Simulation summary

compound & space group & system & method & remark & result & observed \\
\hline
Ag2TaNbO6 & R-3, No. 148 & - & MACE-MPA-0 (machine-learned potential) & without LO-TO splitting & highest Γ-point phonon frequency 868 cm-1 & - \\
SiGe & P3m1, No. 156 & uniaxial [11-20] strain of +3.6% & SCAN & - & mean atomic volume 22 Å^3/atom & - \\
zinc-blende BN & - & under 4.5 GPa pressure & PBE0@PBE & - & calculated energy band gap 6.5 eV & BN (zincblende, F-43m) at ambient pressure: band gap = 6.4 eV (300 K) \\
WMoS4 & P-6m2, No. 187 & +1% equibiaxial strain in (0001) & PET-OMat-S+D3(BJ) (machine-learned potential) & - & lowest zone-centre optic mode frequency (negative when imaginary) 25.65 cm-1 & - \\
Ge2ZrO6 & Immm, No. 71 & - & PBEsol & - & lowest zone-centre optic mode frequency (negative when imaginary) -373.7 cm-1 & - \\
HfWCSn & R3m, No. 160 & - & MACE-MPA-0 (machine-learned potential) & - & isotropic shear modulus μ (Hill approximation) 63.35 GPa; VRH-averaged elastic modulus E 166.8 GPa; elastic stiffness coefficient c11 253.9 GPa; elastic stiffness coefficient c12 120.9 GPa; elastic stiffness coefficient c13 90.47 GPa; elastic stiffness coefficient c33 254.7 GPa & - \\
ZnAl2GeN4 & Pm & - & PBEsol & - & directional harmonic mean hole mass ⟨1/mh*⟩⁻¹ 0.696 m_0 & - \\
SnSiO4 & I-4m2, No. 119 & - & mBJ & - & directional harmonic mean hole mass ⟨1/mh*⟩⁻¹ 2.916 m_0 & - \\
WMo3SSe7 & P3m1, No. 156 & - & rev-vdW-DF2 & - & unit-cell edge length a 3.285 Å; unit-cell edge length c 25.91 Å; mass density 7.246 g/cc; average distance from each atom to its closest neighbor 2.520 Å & - \\
CoRh & P3m1 & - & MACE-MPA-0 (machine-learned potential) & - & compression modulus 231 GPa & - \\
NaAgGeS3 & P21 & - & r²SCAN & - & directional harmonic mean hole mass ⟨1/mh*⟩⁻¹ 1.269 m_0 & - \\
Co2PtNiSi4 & Pm, No. 6 & in the unit cell of Ir2PtNiSi4 & LDA & - & density of states within about 0.2 eV of the Fermi energy 0.310 states/eV per atom & - \\
LuInGa2O6 & P-3m1, No. 164 & - & MACE-MPA-0 (machine-learned potential) & - & compression modulus 167 GPa & - \\
B20 CoSi & P213 & -3% biaxial strain in the (001) plane & GFN1-xTB (tight binding) & - & lowest zone-centre optic mode frequency (negative when imaginary) 161.9 cm-1 & - \\
TiSiO4 & F-43m, No. 216 & - & PBEsol & - & mean atomic volume 21 Å^3/atom & - \\
ZrSnTe4 & - & isolated sheet & PBE & - & electron work function 5.2 eV & - \\